[r2SCAN] silicon in Fd-3m, Mo substituting for Si at the 30° Shockley partial, Burgers vector 1/6⟨112⟩, line along ⟨110⟩, glide plane (111), core structure: glide set, with its core atoms paired along the line, one defect per 15.4 Å of line: distance between Mo and its closest neighboring atom at the core, charge 0 = 2.38 Å, Löwdin Q(Mo), core site, charge state 0 = 0.23 e, Hirshfeld magnetic moment of Mo at the dislocation core in charge state 0 = 0.06 μB, distance from the dislocation core center to the most stable site, q = 0 = 1.5 Å, Voronoi excess volume, before segregation, of its most favourable core site at charge 0 = 1.1 %
[r2SCAN] isolated Mo atom dissolved in sp²-bonded a-BN, charge 0, mean over cells' lowest sites (remark: this method missed its lab check; the glass is a bond-switching model): distance from Mo to its nearest neighbor = 2.07 Å
[r2SCAN] single interstitial Mo atom in a-Na2Si2O5, charge +2, mean over cells' lowest sites (remark: this method missed its lab check; a learned potential made the glass): distance from Mo to its nearest neighbor = 2.09 Å